Computed values

crystal	symmetry	case	functional	remark	result
rhombohedral InSbO3	No. 160	Ge incorporated on the Sb sublattice, 1 in 7	HSE06	-	a-axis length 5.939 angstrom; lattice parameter c 7.792 angstrom; ⟨dNN⟩ (dopant site, 3-fold coordination) 1.797 angstrom; lattice volume change on a per-atom basis 0.161 %
CaSbO4	P-1	(100) surface, 15.4 Å film	MACE-MPA-0 (machine-learned potential)	-	specific surface energy 1.1 J m-2
hexagonal ScCo6Ge4Si2	No. 191	-	HSE06	doubtful: it includes the strain energy of another functional's geometry	E_form -0.2 eV/atom
monoclinic NaLiMg4In2Se8	No. 6	-	BLYP	doubtful: it includes the strain energy of another functional's geometry	E_form -1.1 eV/atom
tetragonal La3Cu2Zn(110) slab	No. 123	5.1 Å film	r2SCAN	-	work function 2.6 eV
trigonal Sn5Ge2Si5	No. 156	Al incorporated on the Si sublattice (site 5 of 5), 1 in 15	LDA	-	substitution energy -0.3 eV
tetragonal U2Co2Sn	No. 127	-	optPBE-vdW	-	density of states within about 0.2 eV of the Fermi energy 1.909 states/eV per atom; degree of spin polarisation around EF 61.39 %; largest atomic spin magnetic moment 0.999 μ_B
hexagonal CaHSBr(11-20) slab	No. 186	6.5 Å film	r2SCAN+SOC	-	E_vac − E_CBM 1.7 eV
Rh3CoGa4	P4/mmm	-	BEEF-vdW	-	theoretical energy gap 0.0 eV
tetragonal V12MoWMn2	No. 139	-	PBEsol	-	polycrystalline longitudinal elastic wave velocity vl 5.932 km/s; transverse acoustic velocity vT in polycrystalline form 2.368 km/s; Debye temperature from elastic constants 341.2 K
MgZn3Se2TeS	Cm	-	PBEsol	-	electron effective mass m* 0.13 m₀
ScZr3Rh12	P4/mmm	-	r2SCAN+D3(BJ)	-	density of states within about 0.4 eV of the Fermi energy 0.832 states/eV per atom